First-principles data

Zr$_2$Rh$_2$Ag intermetallic [P4/mbm] | SevenNet-l3i5 (machine-learned potential) | volume: 19 Å3/atom
Nb$_2$GaC MAX phase [P6$_3$/mmc] | PET-MAD-S 1.6 (machine-learned potential) | volume: 14 Å3/atom